Within rev-vdW-DF2//r2SCAN+rVV10, the reaction [C5H4N]* + Ru(tmm)(CO)3 → [C5H4N]Ru(tmm)(CO)2* + CO (Ru(tmm)(CO)3 = tricarbonyl(trimethylenemethane)ruthenium) at a full inhibitor layer of pyridine (bound by pyridine → C5H4N* + ½ H2; 4.7 per nm²), less one molecule per cell, on bare W(110) (1.48 nm² cell) (remark: not checked against measurements; a structure isn't fully relaxed; from a constrained structure, not a true saddle; the true top may be higher) is found to have a transition-state energy (relative to the separated reactants) of 0.71 eV and an activation barrier (from the adsorbed state) of 1.39 eV.